r²SCAN predicts that a (110)-oriented surface of orthorhombic CuNiO₄ (Imma, no. 74) (6.0 Å film) (remark: doubtful: it includes the strain energy of another functional's geometry) has a specific surface energy of 0.96 J/m².
LDA predicts that In4B4N4As3P (P3m1) (remark: doubtful: it includes the strain energy of another functional's geometry) has a heat of formation of -0.22 eV atom⁻¹.
PBEsol predicts that a (110)-oriented surface of tetragonal ordered CsBr₀.₅I₀.₅ (P4/mmm, no. 123) (9.3 Å film) has a specific surface energy of 0.14 J/m².
PBE gives cubic La₄As₃N (Pm3̄m, no. 221) a heat of formation of -1.27 eV atom⁻¹.
PBE gives cubic Ba₂MgReO₆ (barium magnesium rhenium oxide) (Fm3̄m, no. 225) a largest single-site spin moment (m_max) of 0.696 μ_B.
PBE predicts that a (0001)-oriented surface of α-quartz silica (9.1 Å film) has an EA of 4.73 eV. In experiments on SiO2 (amorphous), the electron affinity is 0.9 eV (298 K).
PBEsol predicts that a (001) thin film of Pt₂Mo (about 12 Å thick, with Ni for the outermost Pt) has an avg. NN distance r_NN of 2.604 Å, a distance between the outermost atomic planes of 10.54 Å and a distance from a substituent to the closest unsubstituted atom of the slab of 2.494 Å.
PW91 gives a (110)-oriented surface of tetragonal SnPbTe₂ (P4/mmm, no. 123) (19.4 Å film) a valence band maximum below the vacuum level of 4.40 eV.
PBEsol gives a (101)-oriented surface of L10 FeNi (16.5 Å film) a N(E) within ~0.2 eV of E_F of 0.779 states/eV per atom, a spin polarization around the Fermi energy of -57.46 % and a largest single-site spin moment (m_max) of 2.896 μ_B.
PET-OMat-S (machine-learned potential) gives HfTi4N5 (I4/m) a compression modulus of 264 GPa.
r²SCAN predicts that HfZrNb2O8 (I-42m) (remark: doubtful: it includes the strain energy of another functional's geometry) has an energy of mixing ΔE_mix (reference states: ZrNbO₄ and HfNbO₄, both in space group P4̄m2) of -0.059 meV per atom.
PBEsol predicts that cubic WNiSrBaO₆ (F4̄3m, no. 216) has a heat of formation of -2.40 eV atom⁻¹.
r2SCAN+rVV10 gives the point defect Bi_Mn in rutile-type manganese(II) fluoride (1 in 8) (remark: doubtful: the run may have ended in a false, metastable or unconverged electronic or spin state) a net μ_spin per cell of 4 μ_B.
HSEsol predicts that a nanosheet of Ga₆SeS₅ has a calculated largest gap near E_F of 3.501 eV and a calculated occupied-unoccupied gap of 3.501 eV.
PBE predicts that a (010)-oriented surface of monoclinic Al₅Cu₄Ni (Cm, no. 8) (4.1 Å film) has a specific surface energy of 1.35 J/m².
r²SCAN predicts that a (010)-oriented surface of orthorhombic PdAg₂O₂ (Immm, no. 71) (11.4 Å film) has a specific surface energy of 0.94 J/m².
optB88-vdW predicts that WHf3S5Se3 (Pm) has a N(E) within ~0.4 eV of E_F of 0.366 states/eV per atom.
PBE0@PBE predicts that a (112̄0)-oriented surface of trigonal ordered Ga₀.₅Al₀.₅Sb (P3m1, no. 156) (11.0 Å film) has an EA of 3.43 eV.
PW91 predicts that K2Li8TaNbO10 (P1) (remark: doubtful: it includes the strain energy of another functional's geometry) has a heat of formation of -2.29 eV atom⁻¹.
PBEsol predicts that monoclinic MgSiO₃ (magnesium metasilicate) (C2/m, no. 12) has a G_Hill of 69.48 GPa and a Young's modulus (Voigt–Reuss–Hill average) of 183.6 GPa. Measurements on MgSiO3 (enstatite, orthorhombic pyroxene) find a shear modulus of 75.7 GPa (298 K, isotropic average). Measurements on MgSiO3 (phase not stated) find a Young's modulus of 90 GPa (ceramic).
PBEsol gives orthorhombic ordered InAs₀.₂₅Sb₀.₇₅ (Amm2, no. 38) a heat of formation of -0.09 eV atom⁻¹.
PBE gives a neutral N vacancy (next to 1 Ge and 2 Si) in GeSi5N8 (I-4) (28-atom cell) a net μ_spin per cell of 0.999 μ_B and a largest single-site spin moment (m_max) of 0.161 μ_B.
r²SCAN predicts that the point defect Te_In (q = 0) (6-fold site) in cubic In₃Te₄ (Fd3̄m, no. 227) (28-atom cell, In-rich) has an E_f of 2.72 eV.
MACE-MPA-0 (machine-learned potential) gives trigonal ordered Sn₀.₅Ge₀.₂₅Si₀.₂₅ (P3m1, no. 156) a compression modulus of 50 GPa.
PET-OMAD-S (machine-learned potential) predicts that the (11-20) surface of InGaAs2 (R3m) (4.2 Å film) has a specific surface energy of 0.47 J/m².
revPBE predicts that the (11-20) surface of HgZnTe2 (R3m) (6.8 Å film) has a calculated lowest direct band-gap energy E_dir of 1.282 eV.
GFN1-xTB (tight binding) gives trigonal ordered W₀.₅Mo₀.₅S₁.₂₅Se₀.₇₅ (P3m1, no. 156) (remark: doubtful: it relaxed to a cell whose proportions differ from the given one's by over 8%) a calculated largest gap near E_F of 0.545 eV and a calculated occupied-unoccupied gap of 0.545 eV.
MACE-MPA-0 (machine-learned potential) predicts that the (111) surface of Mg2Si (Fm-3m) (7.3 Å film) has a specific surface energy of 0.66 J/m².
AM05 gives a (101)-oriented surface of tetragonal TaP₄ (P4/mmm, no. 123) (5.4 Å film) a calculated electronic band gap of 0.00 eV.
vdW-DF-C09 predicts that a nanosheet of molybdenum trioxide-II (1 layer) has a harmonic mean of the directional hole effective masses of 1.162 m_e.
r2SCAN+D3(BJ) gives the point defect As_Se in orthorhombic SiSeS (Pban, no. 50) (1 in 16) (remark: doubtful: it includes the strain energy of another functional's geometry) an energy of substitution of 1.68 eV.
PET-MAD-S 1.6 (machine-learned potential) predicts that a (001)-oriented surface of rock salt niobium carbide (4.4 Å film) has a specific surface energy of 1.74 J/m². Experiment gives NbC (Fm-3m) a mean surface energy of 2.35 J/m².